Computed values

silicon, lattice vacancy, most stable geometry for each charge state / HSE06 (remark: the spin is unsure) / thermodynamic transition level ε(+1/0) relative to the valence band maximum at a hydrostatic volumetric strain of +1.5%: 0.243 eV
anatase titanium dioxide (I41/amd), Ge at the Ti position, most stable geometry for each charge state / HSE06 (remark: an unsure charge correction; the supercell may bias an open shell's anisotropy; not checked against measurements) / thermodynamic transition level ε(+1/0) relative to the valence band maximum at a hydrostatic volumetric strain of +1.5%: 0.652 eV / defect level E(+1/0) − Ev, (001) biaxial strain of +2%: 0.636 eV / thermodynamic transition level (+1/0) relative to the valence band maximum, uniaxial stress along [100] giving +1% strain, energetically preferred orientation: 0.635 eV
indium phosphide, native P interstitial, most stable geometry for each charge state / HSE06 (remark: a charge isn't stable at this strain) / thermodynamic transition level ε(0/-1) relative to the valence band maximum at a hydrostatic volumetric strain of +1.5%: 1.281 eV / (0/-1) transition level above the valence band maximum under -2% biaxial (001) in-plane strain, for the lowest-energy orientation: 1.088 eV
CuAu-I ordered InGaAs2 (P-4m2), Ga vacancy defect, chemically ordered alloy, most stable configuration at every charge state / HSE06 (remark: a charge isn't stable at this strain; not checked against measurements) / thermodynamic transition level ε(-2/-3) relative to the valence band maximum at a hydrostatic volumetric strain of +1.5%: 0.547 eV / defect level E(-2/-3) − Ev, (001) biaxial strain of +2%: 0.596 eV
α-quartz silica (P3221), F–N complex (F_{i}–N_{O}), most stable geometry for each charge state / HSE06 (remark: the supercell may bias an open shell's anisotropy; not checked against measurements) / thermodynamic transition level ε(0/-1) relative to the valence band maximum at a hydrostatic volumetric strain of +1.5%: 4.392 eV / defect level E(0/-1) − Ev, (001) biaxial strain of +2%: 4.269 eV / thermodynamic transition level (0/-1) relative to the valence band maximum, uniaxial stress along [100] giving -1% strain, energetically preferred orientation: 4.492 eV / thermodynamic transition level (0/-1) relative to the valence band maximum, uniaxial stress along [100] giving +1% strain, energetically preferred orientation: 4.392 eV
germanium, substitutional Cr atom, most stable geometry for each charge state / HSE06 (remark: a doubtful electronic state; a charge isn't stable at this strain) / thermodynamic transition level ε(-1/-2) relative to the valence band maximum at a hydrostatic volumetric strain of +1.5%: 0.721 eV / (-1/-2) transition level above the valence band maximum under -2% biaxial (001) in-plane strain, for the lowest-energy orientation: 0.755 eV / (-1/-2) transition level above the valence band maximum under +2% biaxial (001) in-plane strain, for the lowest-energy orientation: 0.461 eV / thermodynamic transition level (-1/-2) relative to the valence band maximum, uniaxial stress along [110] giving -1% strain, energetically preferred orientation: 0.686 eV / thermodynamic transition level (-1/-2) relative to the valence band maximum, uniaxial stress along [110] giving +1% strain, energetically preferred orientation: 0.720 eV
zinc-blende SiGe, Ru at the Si position, chemically ordered alloy, most stable configuration at every charge state / HSE06 (remark: the same atoms are lower as another defect; not checked against measurements) / thermodynamic transition level ε(0/-1) relative to the valence band maximum at a hydrostatic volumetric strain of +1.5%: 1.065 eV / thermodynamic transition level (0/-1) relative to the valence band maximum, uniaxial stress along [110] giving -1% strain, energetically preferred orientation: 0.979 eV / thermodynamic transition level (0/-1) relative to the valence band maximum, uniaxial stress along [110] giving +1% strain, energetically preferred orientation: 0.969 eV
β-silicon nitride (P63/m), interstitial O, most stable geometry for each charge state / HSE06 (remark: the supercell may bias an open shell's anisotropy; not checked against measurements) / thermodynamic transition level ε(+1/0) relative to the valence band maximum at a hydrostatic volumetric strain of +1.5%: 0.235 eV / defect level E(+1/0) − Ev, (001) biaxial strain of +2%: 0.738 eV / thermodynamic transition level (+1/0) relative to the valence band maximum, uniaxial stress along [100] giving +1% strain, energetically preferred orientation: 0.135 eV
monoclinic HfO2 (P21/c), C on O's site next to C on O's site, in its lowest form at each charge / HSE06 (remark: the supercell may bias an open shell's anisotropy; a charge isn't stable at this strain; not checked against measurements) / thermodynamic transition level ε(+2/+1) relative to the valence band maximum at a hydrostatic volumetric strain of +1.5%: 3.581 eV
aluminum nitride, Si–O complex (Si_{Al}–O_{N}), most stable geometry for each charge state / HSE06 (remark: a charge isn't stable at this strain; not checked against measurements) / thermodynamic transition level ε(0/-1) relative to the valence band maximum at a hydrostatic volumetric strain of +1.5%: 5.551 eV / defect level E(0/-1) − Ev, (001) biaxial strain of +2%: 5.443 eV / thermodynamic transition level (0/-1) relative to the valence band maximum, uniaxial stress along [100] giving +1% strain, energetically preferred orientation: 5.561 eV
gallium arsenide, vacancy–C complex (Vac_{As}–C_{As}), most stable geometry for each charge state / HSE06 (remark: the pair may not be bound; a charge isn't stable at this strain) / thermodynamic transition level ε(0/-2) relative to the valence band maximum at a hydrostatic volumetric strain of +1.5%: 1.185 eV / (0/-2) transition level above the valence band maximum under +2% biaxial (001) in-plane strain, for the lowest-energy orientation: 1.040 eV